Formula  Space group  Theory  ρλ product along the least favorable axis [×10⁻¹⁶ Ω m²]
Pd2Co3La8  C2/m, #12  r²SCAN  36.9